First-principles data

SrZn2AlSi [No. 107]; DFT (PBEsol); mean atomic volume: 19.3 Å3/atom